DFT results

Formula  Symmetry  Case  Method  Surface formation energy [J m⁻²]
SrPd2Zn2  I4/mmm, no. 139  (103) slab  DFT (r2SCAN)  0.94
Zr5Ge4  P4_12_12, no. 92  (001) slab  DFT (r2SCAN)  1.82
La3Sc5O12  Ia-3d  (110) surface  DFT (r2SCAN)  1.66
TaRu2  I4/mmm, no. 139  (102) slab  r2SCAN+rVV10  3.11
MgZr5Ru6  Immm, no. 71  (011) slab  DFT (r2SCAN)  2.35
Er3Co2Ge4  C2/m  (001) surface  DFT (r2SCAN)  1.24
Li5PSe4Cl2  Amm2, no. 38  (100) slab  r2SCAN+rVV10  0.37
Ta2NiAs  P2_1/m, no. 11  (001) slab, NSP calculation  DFT (r2SCAN)  2.16